First-principles data

When Ti$_3$Mo (space group Imma) is calculated with PET-MAD-S 1.6 (machine-learned potential) (remark: doubtful: it relaxed to a cell whose proportions differ from the given one's by over 8%), the mean atomic volume is 16.6 Å³/atom.
We ran GGA-PBEsol on TiCo4Ni (space group F-43m) and found that its mean atomic volume is 11.4 Å³/atom.
When CuTlTe$_2$ (space group I$\bar{4}$2d) is calculated with PET-MAD-S 1.6 (machine-learned potential), the mean atomic volume is 31.4 Å³/atom.
When AsAl$_3$N$_3$Sb (space group Cm) is calculated with GGA-PBEsol, the mean atomic volume is 18.8 Å³/atom.